Calculated properties

* Ga2AsSb (R3m), +2% biaxial strain in the (10-10) plane: DFT (LDA) average DOS within approximately ±0.2 eV of the Fermi level 0.035 states/eV per atom
* Li12As2BiP (Imm2), uniaxial ε_[010] = -3.6%, ε⊥ = 0: AK13 (remark: doubtful) hole eff. mass (directional harmonic avg.) 0.528 m_0
* C6H2F4 (P21/c), under 4 GPa: DD-RSH-CAM calculated energy gap 6.73 eV
* Al8PAs5Sb2 (R3m), (11-20)-plane biaxial strain: +0.5%: hybrid DFT (HSE06) calculated direct gap Eg,dir 1.446 eV, elastic strain energy 0.406 meV per atom, mean biaxial stress (tension positive) 0.746 GPa
* InGa4NAs4 (R3m): hybrid DFT (HSE06) E_f -0.30 eV/atom
* Li2YScS4 (P2/m), fixed Li2YScSe4 cell: hybrid DFT (HSE06) calculated direct gap Eg,dir 3.045 eV
* TiNb2WCo2 (I4mm), (001)-plane biaxial strain: +1.5%: SOGGA average DOS within approximately ±0.4 eV of the Fermi level 1.137 states/eV per atom
* YScTl2Se4 (P2/m): DFT-PBEsol effective mass of electrons 0.71 m_0